Simulation summary

[r²SCAN+rVV10] Pb2RuCl8 (space group C2/m): mean energy of the filled chlorine 3p states measured from the valence band edge = -2.57 eV
[r2SCAN meta-GGA] Hf2SnP (space group R3m): N(EF) with SOC = 0.32 per eV per atom
[r2SCAN meta-GGA] Ba3LaSn2O9 (space group P-3m1): average partial charge on barium by Bader partitioning = 1.60 e, average partial charge on lanthanum by Bader partitioning = 2.08 e, average partial charge on tin by Bader partitioning = 2.55 e, average partial charge on oxygen by Bader partitioning = -1.33 e
[r²SCAN+rVV10] BaGa4Te7 (space group Pmn2_1): B0 = 24 GPa
[r²SCAN shifted to the HSE06 gap+SOC] SnI4 (space group P-43m): static index of refraction (electronic only) = 2.18, high-frequency dielectric constant = 4.74, n at 589 nm = 2.34, direct absorption edge (α = 1 μm⁻¹) = 1.47 eV, calculated absorption onset energy minus bandgap = 0.06 eV, direct absorption edge (α = 10 μm⁻¹) = 2.90 eV [lab value: SnI4 (cubic, Pa-3): refractive index = 2.106 (at 589 nm)]
[r2SCAN meta-GGA] Ba4Pt3Zn (space group Pmm2): enthalpy of formation = -0.72 eV atom⁻¹
[r2SCAN meta-GGA] ZrAuZn4 (space group P6/mmm): real permittivity ε′ at 633 nm = -2.5, imaginary part of the dielectric function at 633 nm = 17
[r²SCAN+rVV10] CrSe2 (space group R3m): shortest Cr–Se distance = 2.47 Å
[r2SCAN meta-GGA] CoFeS4 (space group P2/m): average QTAIM atomic volume of Co = 9.5 Å^3, average QTAIM atomic volume of Fe = 9.3 Å^3, average QTAIM atomic volume of S = 16.2 Å^3
[r2SCAN meta-GGA] LaRh2Ga2 (space group I4/mmm): elastic shear modulus = 46.8 GPa, elastic modulus = 123 GPa, ν = 0.31, ρ = 8.54 g/cc, bulk modulus B = 108 GPa, elastic anisotropy (universal index) = 0.31
[r2SCAN meta-GGA] BaIrZn2Al (space group P4/mmm): N(EF) with SOC = 0.25 per eV per atom
[r2SCAN meta-GGA] Sr4Ca3Ir2 (space group C2/m): average partial charge on strontium by Bader partitioning = 0.92 e, average partial charge on calcium by Bader partitioning = 0.69 e, average partial charge on iridium by Bader partitioning = -2.87 e
[r2SCAN meta-GGA] EuHfO3 (space group Imma): energy above the convex hull = 6 meV atom⁻¹, atomization energy per atom = 7.02 eV atom⁻¹, ρ = 9.27 g/cc, formation enthalpy with spin-orbit coupling = -3.607 eV atom⁻¹
[r2SCAN meta-GGA] Fe4Rh3 (space group I4/mmm): plasma frequency = 5.43 eV, RMS Fermi velocity = 5.11 ×10⁵ m/s, ρ0λ product = 10.8 ×10⁻¹⁶ Ω m², min. plasma freq. = 4.79 eV, largest intraband plasma frequency = 5.72 eV, ρλ along the most favorable axis = 8.85 ×10⁻¹⁶ Ω m²
[r2SCAN meta-GGA] Pd5GeSi (space group P4/mmm): germanium electric field gradient (Vzz) = -0.43 ×10²¹ V/m², asymmetry parameter η of the Ge EFG tensor = 0.00, absolute value of eQV_zz/h at the germanium nucleus = 2.06 MHz, highest Ge NQR frequency = 0.343 MHz, silicon electric field gradient (Vzz) = -0.33 ×10²¹ V/m², asymmetry parameter η of the Si EFG tensor = 0.00
[r2SCAN meta-GGA] TlCaP3O9 (space group P-6c2): average QTAIM atomic volume of Tl = 31.9 Å^3, average QTAIM atomic volume of Ca = 11.9 Å^3, average QTAIM atomic volume of P = 2.9 Å^3, average QTAIM atomic volume of O = 17.5 Å^3